compound & space group & method & remark & result & experiment \\
\hline
Pd4InAl3 & R3 & r2SCAN & - & mean interband ε2 from 800 to 2500 nm 34 & - \\
Al2Pt9Sc & P4/mmm & r2SCAN & - & states at the Fermi level per eV per atom of its element (Sc 3d) 0.14; states at the Fermi level per eV per atom of its element (Pt 5d) 0.75; states at the Fermi level per eV per atom of its element (Al 3p) 0.061 & - \\
Hg2SiF6 & P-1 & r²SCAN+rVV10 & - & electron mass (at 4° from b) 0.87 m_e; electron mass (at 16° from the normal to the bc plane) 4.4 m_e; electron mass (at 15° from the normal to the ab plane) 18 m_e & - \\
Na3V(CO3)(PO4) & P21/m & r²SCAN+U & - & mean Bader basin volume (Na) 8.5 Å³; mean Bader basin volume (V) 10.7 Å³; mean Bader basin volume (C) 3.6 Å³; mean Bader basin volume (P) 2.8 Å³; mean Bader basin volume (O) 15.8 Å³ & - \\
half-Heusler CoVGe & - & r2SCAN & - & mean electron effective mass 0.50 electron masses & - \\
BiSn4In15 & P4/mmm & r2SCAN & - & reflectance (450 nm) 87 %; reflectance (550 nm) 86 %; reflectance (633 nm) 85 %; reflectance (650 nm) 85 % & - \\
La3SrGe8 & P-4m2 & r2SCAN & - & computed band gap 0.0 eV & - \\
AgPd3La2 & Pnma & r2SCAN & - & states at the Fermi level 0.54 per eV per atom & - \\
Sn2MnBaSe4 & Cmcm & r²SCAN+rVV10 & - & sizes of spin moments (with spin-orbit coupling, Mn) 4.16 μB & - \\
In2SiF6 & Fmmm & r²SCAN+rVV10 & - & mean electron effective mass 1.00 electron masses & - \\
ordered CaMg0.5Zn1.5In2 & P-4m2 & r2SCAN & - & electrons per atom (filled shells, Zn 3d) 10; band centre from the Fermi level (filled shells, Zn 3d) -7.49 eV; electrons per atom (filled shells, In 5s) 1.4; band centre from the Fermi level (filled shells, In 5s) -5.67 eV; electrons per atom (filled shells, In 5p) 3.1; band centre from the Fermi level (filled shells, In 5p) -2.34 eV & - \\
C20H22Cl2N2O6PdS2 & P-1 & r²SCAN+rVV10 & - & mean electron effective mass 7.70 electron masses & - \\
Er2HoCs3Te6 & C2/m & r²SCAN+rVV10 shifted to the HSE06 gap & 4f levels left out & computed onset above band gap 0.96 eV; onset of direct absorption at 10 per μm 2.95 eV; direct absorption at 589 nm 0.00 per μm; efficiency of an ideal solar cell 0.5 μm thick by direct absorption 4.0 % & - \\
Tl2CaC2O6 & R-3m & r²SCAN+rVV10 & - & mean Bader basin volume (Tl) 26.2 Å³; mean Bader basin volume (Ca) 11.5 Å³; mean Bader basin volume (C) 3.3 Å³; mean Bader basin volume (O) 14.8 Å³ & - \\
MoMnLaCaO6 & Pc & HSE06 & - & computed least direct gap 1.89 eV & - \\
AuCu3-type Pt3Tm & - & r2SCAN & metallic, and in good metals electrons carry most of the heat & bulk over shear modulus 2.37; longitudinal sound speed 4.07 km/s; transverse sound speed 2.12 km/s; mean sound speed 2.37 km/s; Debye temperature 276 K; minimum lattice thermal conductivity 0.71 W/(m K) & - \\
Ba2InGa3Sn4 & P-4m2 & r2SCAN & - & computed band gap with spin-orbit coupling 0.00 eV & - \\
AuNa2Sb2 & C2/m & r²SCAN+rVV10 & - & plasma frequency 3.09 eV; rms Fermi velocity 5.66 ×10⁵ m/s; resistivity times mean free path 30.1 ×10⁻¹⁶ Ω m²; lowest plasma frequency 2.29 eV; highest plasma frequency 3.70 eV; resistivity times mean free path along best axis 21.6 ×10⁻¹⁶ Ω m² & - \\
Na2KP3O9 & P-1 & r2SCAN & - & distance to the next valence band 0.08 eV & - \\
Pt2NiO6 & P-31m & r²SCAN+U & - & shear modulus 72.4 GPa; Young's modulus 190 GPa; Poisson ratio 0.31; density 9.40 g/cm³; hydrostatic bulk modulus 157 GPa; universal anisotropy index 0.81 & - \\
SeAt & P-1 & r²SCAN+rVV10 & - & hole mass (at 12° from c) 0.060 m_e; hole mass (at 30° from [1−11]) 1.1 m_e; hole mass (at 12° from the normal to the ac plane) 6.4 m_e & - \\
RbPaGeO5 & C2/c & r²SCAN shifted to the HSE06 gap & - & refractive index at 589 nm (at 14° from a) 1.79; refractive index at 589 nm (along b) 1.82; refractive index at 589 nm (at 11° from c) 1.85 & - \\
BaCuPu2N4 & Cmcm & r2SCAN & - & electrons per atom (filled shells, Ba 5p) 5.9; band centre from the Fermi level (filled shells, Ba 5p) -12.83 eV; electrons per atom (filled shells, Cu 3d) 9.4; band centre from the Fermi level (filled shells, Cu 3d) -3.09 eV; electrons per atom (filled shells, Pu 6d) 1.7; band centre from the Fermi level (filled shells, Pu 6d) -3.26 eV & - \\
C12H28BrN & I-4 & r²SCAN+rVV10 & - & electron mass (in the ab plane) 0.78 m_e; electron mass (along c) 1.8 m_e & - \\
Zn4Au3La2Ge & P-4m2 & r2SCAN & - & states at the Fermi level per eV per atom of its element (La 5d) 1.37; states at the Fermi level per eV per atom of its element (La 4f) 0.15; states at the Fermi level per eV per atom of its element (Au 5d) 0.075; states at the Fermi level per eV per atom of its element (Zn 3d) 0.011; states at the Fermi level per eV per atom of its element (Ge 4s) 0.035; states at the Fermi level per eV per atom of its element (Ge 4p) 0.33 & - \\
AlCa2 & Pnma & r2SCAN & - & electrons per atom (filled shells, Al 3p) 3.4; band centre from the Fermi level (filled shells, Al 3p) -0.97 eV & - \\
ZrSrSiO5 & C2/c & r2SCAN & - & mean Bader charge (Sr) 1.66 e; mean Bader charge (Zr) 2.72 e; mean Bader charge (Si) 3.31 e; mean Bader charge (O) -1.54 e & - \\
GaZr4C2Sb & P-6m2 & r2SCAN & - & states at the Fermi level per eV per atom of its element (Zr 4d) 0.50; states at the Fermi level per eV per atom of its element (Ga 4s) 0.019; states at the Fermi level per eV per atom of its element (Ga 4p) 0.21; states at the Fermi level per eV per atom of its element (C 2p) 0.071; states at the Fermi level per eV per atom of its element (Sb 5s) 0.024; states at the Fermi level per eV per atom of its element (Sb 5p) 0.57 & - \\
cesium dithionate & P6_3mc & r2SCAN & - & bulk over shear modulus 1.78; longitudinal sound speed 2.72 km/s; transverse sound speed 1.54 km/s; mean sound speed 1.72 km/s; Debye temperature 187 K; minimum lattice thermal conductivity 0.43 W/(m K) & Debye temperature 180.2 K (hexagonal, 293 K, from elastic constants, Hill average of room-temperature constants); Cs2S2O6 (hexagonal): longitudinal speed of sound 2.681 km/s (293 K, Hill average of single-crystal constants, optical), transverse speed of sound 1.479 km/s (293 K, Hill average of single-crystal constants, optical) \\
V2PdPt3 & Cmmm & r2SCAN & - & mean Bader charge (V) 1.25 e; mean Bader charge (Pd) -0.20 e; mean Bader charge (Pt) -0.76 e & - \\
MnTiYGe2 & I-4m2 & r2SCAN & - & resistivity times mean free path along worst axis 65.0 ×10⁻¹⁶ Ω m² & - \\
Ba2CrF6 & P21/c & r²SCAN+U & - & electrons per atom (filled shells, Ba 5p) 5.9; band centre from the valence band top (filled shells, Ba 5p) -12.69 eV; electrons per atom (filled shells, Cr 3d) 4.3; band centre from the valence band top (filled shells, Cr 3d) -1.75 eV; electrons per atom (filled shells, F 2p) 5.7; band centre from the valence band top (filled shells, F 2p) -5.40 eV & - \\